{"formula": "Mg2HfTl", "sg": "P4/mmm", "xc": "GGA-PBEsol", "logarithmic mean energy of the phonons that couple [meV]": 11.3, "product of λ and the phonons' mean square energy [meV²]": 60}
{"formula": "LiCoBeAl", "sg": "P4mm", "xc": "GGA-PBEsol", "logarithmic mean energy of the phonons that couple [meV]": 29.0, "product of λ and the phonons' mean square energy [meV²]": 305}